Computed values

Compound	Space group	System	Functional	Remark	Result
MnFe2Al	I4/mmm	Sn substituting for Mn, 1 in 8	DFT (r2SCAN)	doubtful: it includes the strain energy of another functional's geometry	substitution energy 1.14 eV
Pt7Ta	C2/m, no. 12	neutral antisite Ta on the Pt sublattice (next to 9 Pt and 3 Ta), calculated in a cell of 32 atoms	DFT (r2SCAN)	-	mean outward shift of the defect site's first shell of neighbours -0.011 Å; largest shift of a host atom 0.166 Å
Mg2Si2P3As	C2, no. 5	-	DFT (PBEsol)	-	bulk modulus 72 GPa
PtPdGe	I-4m2, no. 119	-	hybrid DFT (HSE06)	-	computed band gap 0.00 eV
LiP	P2_1/c, no. 14	Ca incorporated on the Li sublattice (9-fold site), 1 of 32 replaced	DFT (r2SCAN)	-	lattice constant a 5.627 Å; lattice constant b 4.989 Å; lattice constant c 10.27 Å; mean distance from the doped site to its 9 nearest neighbours 2.939 Å; change in volume per atom 1.846 %
Al3Pt2Sr2 (100)	C2/m, no. 12	9.7 Å thin film	SOGGA	-	density of states within about 0.2 eV of the Fermi level 0.540 states/eV per atom
BaCu2In	R-3m	(11-20) surface, 4.5 Å film	HISS+SOC	-	computed band gap 0.00 eV
In4Ag9	P-43m, no. 215	neutral Ag vacancy (site 5 of 6), calculated in a cell of 52 atoms	hybrid DFT (HSE06)	-	density of states within about 0.4 eV of the Fermi level 0.198 states/eV per atom
CdAg2GeS4	Pna2_1, no. 33	Au incorporated on the Cd sublattice, 1 of 4 replaced	PET-OMat-S (machine-learned potential)	-	substitution energy 1.62 eV
Ta3TiC2Sn2 (11-20)	P3m1, no. 156	8.0 Å thin film	DFT (r2SCAN)	-	work function 4.04 eV
Si35C33O2	P3, no. 143	large pair separation	OFR2	doubtful	computed gap between filled and empty levels 0.000 eV
AuAg3Se2	R32, no. 155	Pb incorporated on the Ag sublattice, 1 of 12 replaced	SevenNet-l3i5+D3(BJ) (machine-learned potential)	-	substitution energy -0.23 eV
Sn2Pt3 (001)	Pnma, no. 62	8.8 Å thin film	DFT-LDA	-	work function 5.01 eV
MoCoP	Pnma	-	PBEsol+DMFT	-	largest lasting moment of a d shell in the paramagnet 0.108 μB; largest instantaneous moment of a d shell 1.753 μB; mass enhancement of the quasiparticles 1.236
IrCs3F6	C2/m, no. 12	neutral F interstitial, calculated in a cell of 30 atoms	DFT (PBEsol)	doubtful: differences from other cells or methods may come from unequal k-meshes, smearings or other settings	largest spin moment on one atom 0.355 μB
Ti6NO	R-3, no. 148	neutral N vacancy, 32-atom host supercell, chemical potentials taken from the elemental phases	PET-OMat-S (machine-learned potential)	-	formation energy 4.04 eV